Computed values

Ga2TaNbO8 [I-42d, #122] by vdW-DF-cx (remark: doubtful: it includes the strain energy of another functional's geometry) → ΔE_mix vs. I-4m2 GaNbO4 and I-4m2 GaTaO4 0.412 meV/atom